Computed values

a-InGaZnO (In:Ga:Zn = 5:1:3), O atom (bonded to 3 In; 3.26 Å from the defect) at interstitial H (charge -1; as H on metal; nearest metals In at 1.8 Å, In at 1.9 Å, Zn at 2.7 Å, Zn at 3.4 Å and In at 3.4 Å) / HSE06 on r2SCAN geometries (remark: such values missed their lab check; a learned potential made the glass; usually not the lowest form at this charge; includes a lasting rearrangement of the glass) / NQCC C_Q for ¹⁷O 5.30 MHz
cubic SrTiO3 (Pm-3m) with F/(F+O) = 4.17% (2.1×10²¹ cm⁻³), periodic dopants in charge state q = 0, undoped lattice parameters from r2SCAN, w/o SOC / DFT (r2SCAN) (remark: the same calculation in HSE06 missed its lab check; forms that distort the whole host were lower) / electron optical mass (pristine host, rigid-band model, same carrier concentration) 0.783 m₀ / bare plasma frequency ωp of the pristine host under rigid-band n-type doping to the same carrier density 1.92 eV
hydroxylated monoclinic HfO2(-111), with 2.3 terminal OH and 2.3 bridging OH per nm², reaction O-H* + ZrCp(NMe2)3 → O-Zr(C5H5)(NMe2)2* + HNMe2 (first ligand exchange), 1.31 nm² cell / r2SCAN+rVV10 (remark: this method missed its lab check on barriers; no saddle was found; the barrier from the intact adsorbed state is unknown; the path ends above the lowest product, and the step's own rise may be far lower) / Ea,overall incl. desorption (largest energy increase from any state to a later one) 0.87 eV
amorphous In-Ga oxide (In:Ga = 1:2), Ga atom (bonded to 4 O; 3.67 Å from the defect) at an O vacancy (charge +2; the missing O was bonded to 2 In and 1 Ga; nearest metals In at 2.2 Å, In at 2.3 Å, Ga at 2.8 Å, Ga at 3.3 Å and Ga at 3.5 Å) / DFT (r2SCAN) (remark: such values missed their lab check; a learned potential made the glass; includes a lasting rearrangement of the glass) / gallium-71 quadrupolar coupling C_Q 29.2 MHz / EFG asymmetry parameter η 0.33
the aqueous cleavage of the Mo-O bond of MoO2(OH)-OMoO2OH (a cluster model of MoO3) by acid hydrolysis with H3O⁺, no further explicit waters, etchant at 1 mol/L, hydrolysis / r2SCAN-D4/SMD//B3LYP-D4 (remark: this method missed its lab check; rough, as its top isn't a saddle; the metal has fewer neighbors than in many solids, so may react far more easily than its film; the metal may hold too few waters; with so few waters the barrier may be far off; ωB97M-V's barriers on metals are below measured ones; forms with a further bridge, which can be much lower, were left out) / Gibbs energy of activation at 25 °C taken as the largest increase from the reactants or any preceding minimum 48.7 kJ mol⁻¹ / log10 of the pseudo-first-order Eyring rate constant per bond in s⁻¹ at 25 °C and 1 mol/L etchant 4.3
HfSiO4 in I41/amd, vanadium (V, which isn't a vacancy) on Hf's site, charge 0, spin 1/2, about D2d symmetry, nucleus: V with 8 O at 2.05 to 2.17 Å, part of the defect and with the most spin / hybrid DFT (HSE06) / net unpaired spin inside the atomic Voronoi polyhedron 1.052 electrons / local s-channel spin population (PAW-sphere projection) 0.006 electrons / atomic p spin population ρp (PAW sphere) 0.009 electrons / d-projected spin magnetization within the atom's PAW sphere 1.031 electrons
gas-phase silylation Ir(Me-amd)(CO)2 + Si2H6 → Ir(SiH3)(CO)2 + SiH3N(C(CH3)(NCH3))(CH3), Me-amd: N,N'-dimethylacetamidinate / transition-state theory with Eckart tunneling on PBE0-D3(BJ)//ωB97X-D3(BJ) (remark: not checked against measurements) / log10(k∞/cm³ molecule⁻¹ s⁻¹) at 100 °C -20.5 / log10(k∞/cm³ molecule⁻¹ s⁻¹) at 200 °C -19.4 / log10(k∞/cm³ molecule⁻¹ s⁻¹) at 300 °C -18.6 / log10(k∞/cm³ molecule⁻¹ s⁻¹) at 400 °C -18.1
GeO2/Ge(111) interface, Ge dangling bond (backed by three Ge) (charge -1; 0.5 Å into the Ge from the interface; nearest its centre are Ge at 0.0 Å, Ge at 2.5 Å and Ge at 2.5 Å) in a stack / PBEsol on HSE06 geometries (remark: atoms' shifts narrowly missed their lab check; one small model of the interface) / initial-state Ge 2p XPS shift produced by the defect at a single atomic site 3.8 Å from its center -0.28 eV / initial-state Ge 2p XPS shift produced by the defect at a single atomic site 3.9 Å from its center -0.27 eV / average initial-state Ge 2p BE shift due to the defect for 2 atoms 4.0 Å from its center -0.27 eV / initial-state O 1s XPS shift produced by the defect at a single atomic site 4.1 Å from its center -0.21 eV / initial-state Ge 2p XPS shift produced by the defect at a single atomic site 4.1 Å from its center -0.28 eV / initial-state Ge 2p XPS shift produced by the defect at a single atomic site 4.2 Å from its center -0.26 eV
hydrogen-terminated Si(110) surface, band of the Ge-H stretch of GeH bonded to three Si (2 modes per cell) at the reacting site before the step H* + H* → H2(g) (at two top atoms that face each other across a trough (Ge-H and Ge-H)), in-plane cell area of 1.3 nm² / rev-vdW-DF2 / average length of the bonds undergoing the stretching vibration 1.555 Å
amorphous In-Zn oxide (In:Zn = 1:1), 11 O atoms (those within 4 Å of the defect) at an O vacancy (charge +2; the missing O was bonded to 1 In and 2 Zn; nearest metals Zn at 2.0 Å, Zn at 2.1 Å, In at 2.2 Å, Zn at 3.4 Å and Zn at 3.6 Å) / DFT (r2SCAN) (remark: not checked against measurements; a learned potential made the glass; without the cell's charged background, about 0.2 eV higher per unit of positive charge) / mean initial-state ΔEB(O 1s) relative to the same atoms with no defect 0.15 eV
Ir(111) (clean surface), ordered monolayer of the phosphonic acid C12H24F3O3P (R-PO(OH)2 → RPO3H* + ½ H2, R = 12,12,12-trifluorododecyl), areal density 4.49 nm⁻², 2-molecule supercell / rev-vdW-DF2 (remark: this kind of calculation missed its lab check; such tilts were far too large) / mean tilt angle θ of the tails relative to the surface normal 36.5 °
Si diffusion along the coincidence interface of W(001) with TiN(001), coincidence-site match of 8:9 surface cells, θ = 45°, TiN strain -0.2%, -0.2% / DFT (PBEsol) (remark: the same calculation in r2SCAN missed its lab check; an idealized interface) / ΔE_sub of Si relative to the most stable Si state there 0.29 eV / excess energy of the Si_W–V_W defect complex over the most favorable Si state there 1.12 eV / energy of the Si interstitial/interstitialcy relative to the lowest-energy Si configuration there 0.00 eV
a-Al2O3/a-InGaZnO4 stack, Ga atom (bonded to 6 O at 1.88 to 2.11 Å; bonded to the added O; 5.4 Å into the amorphous InGaZnO4 from the interface) at interstitial O (charge -2; 6.4 Å into the amorphous InGaZnO4 from the interface) in a stack / r2SCAN ΔSCF on HSE06 geometries (remark: atoms' shifts narrowly missed their lab check; one small model of the interface; includes a wider rearrangement of the stack) / gallium 2p binding energy minus its average over the interior of the amorphous InGaZnO4 lacking the defect -0.89 eV
adsorbed O3 on clean TaC(100), 0.78 intact molecules per nm² / r2SCAN+rVV10 (remark: this method missed its lab check; at best metastable, as a reacted form is lower in r2SCAN+rVV10) / ΔE_ads (negative means binding) -4.82 eV
α-cristobalite SiO2(101) with a single-silanol surface concentration of 4.9 × 10¹⁴ cm⁻², reaction O-W(NtBu)2(NMe2)* → O-WH(NtBu)2* + MeN=CH2 (β-hydride elimination; following O-H* + W(NtBu)2(NMe2)2 → O-W(NtBu)2(NMe2)* + HNMe2; the grafted W is bonded to one O of the surface), in-plane supercell area of 1.63 nm² / r2SCAN+rVV10 / ΔE_ZPE for the activation barrier -0.13 eV / zero-point energy correction to ΔE, products separated -0.18 eV
Ti2N in P42/mnm, Fe migration by the vacancy mechanism, on Ti's site, paired with a vacancy of Ti / PBEsol on r2SCAN geometries (remark: the same calculation in r2SCAN missed its lab check) / activation energy of diffusion at a fixed vacancy concentration 1.87 eV